DFT results

| crystal | functional | remark | result |
|---|---|---|---|
| *SiH4 → *SiH3 + *H over Cu(111) | rev-vdW-DF2 | this method missed its lab check | barrier height from the adsorbed reactant to the transition state 0.03 eV; transition-state energy referenced to the vapour-phase reactant -0.25 eV |
| *SiHF → *SiF + *H over Mo(321) | optB88-vdW//rev-vdW-DF2 | the same calculation in rev-vdW-DF2 missed its lab check | barrier height from the adsorbed reactant to the transition state 0.04 eV |
| reaction Ir(CH3C(O)CHC(CH2)O)* → Ir* + CH3C(O)CHC(CH2)O* on Si-terminated IrSi(011) (axes b < a < c) | r2SCAN+rVV10//rev-vdW-DF2 | the same calculation in rev-vdW-DF2 missed its lab check; the surface itself rearranges; the barrier may be too low, as DFT didn't follow the whole path; DFT didn't follow the whole path | barrier height from the adsorbed reactant to the transition state 1.36 eV |
| loss of C2H5* from Zn(C2H5)* to leave Zn* on the Rh(111) facet | RPBE//rev-vdW-DF2 | - | barrier height from the adsorbed reactant to the transition state 0.85 eV |
| Ir(PF3)4(a) → Ir(PF3)3(a) + PF3(a), IrAl(110), Al/Ir termination | rev-vdW-DF2 | this method missed its lab check; the saddle is mainly another motion than the bond's breaking | barrier height from the adsorbed reactant to the transition state 0.08 eV |
| the reaction Ti(CH3CH(CH3)O)N* → TiN* + CH3CH(CH3)O* on N/Ti-terminated TiN(100) | r2SCAN+rVV10//rev-vdW-DF2 | the same calculation in rev-vdW-DF2 missed its lab check | barrier height from the adsorbed reactant to the transition state 1.75 eV |
| Co(CH2CHCH2)(CO)2(a) → Co(CH2CHCH2)(CO)(a) + CO(a), CoSi(100), Co/Si termination | r2SCAN+rVV10//rev-vdW-DF2 | the same calculation in rev-vdW-DF2 missed its lab check; the barrier may be too low, as DFT didn't follow the whole path; the slab's lower magnetic state isn't used | barrier height from the adsorbed reactant to the transition state 0.22 eV |
| the reaction CH3CH2CH2* → CH3CH2CH* + H* on Ru(10-11) | optB88-vdW//rev-vdW-DF2 | the same calculation in rev-vdW-DF2 missed its lab check | barrier height from the adsorbed reactant to the transition state 0.44 eV |